Calculated properties

[GGA-PBEsol] MgSbSeSI (C2/m): v_t (polycrystal) = 2.185 km/s, Debye temperature Θ_D from the average sound velocity = 245.4 K
[r2SCAN meta-GGA] A15 V3Au: density of states N(E) averaged over approximately E_F ± 0.2 eV = 1.627 states/eV per atom